DFT results

Zr10NiSnSb4 (I422); DFT-PBE; largest spin moment on one atom 0.000 μB